First-principles data

Ga2O3 in R3m / HSE06 / theoretical Eg (direct): 3.724 eV [expt.: Ga2O3 (β, C2/m): smallest direct gap 4.9 eV (ARPES)]
LaAuOSe in P4/nmm / r²SCAN (remark: without LO-TO splitting) / highest Γ-point phonon frequency: 425 1/cm
AgLaF4 in P4/mmm / LDA / Voigt–Reuss–Hill shear modulus: 24.27 GPa / modulus of elasticity (Hill average): 66.78 GPa / C11: 160.2 GPa / C12: 76.08 GPa / C13: 60.85 GPa
smithsonite (ZnCO3) in R-3c / PBEsol+D3(BJ) / theoretical band gap Eg: 3.63 eV